Simulation summary

trigonal Nb3GaSi5 (No. 152), (21-30)-oriented surface | r2SCAN | E_surf 2.18 J m⁻²
tetragonal Zr4Si4As2SeS (No. 99) | r2SCAN | average volume per atom 18.0 Å^3/atom
scheelite-type LuVO4 (I41/a) | PBEsol | E_form -3.02 eV/atom
tetragonal ScPd2Zn (No. 139) | r²SCAN with the RPA's correction | average vacancy-set energy with RPA correction 1.48 eV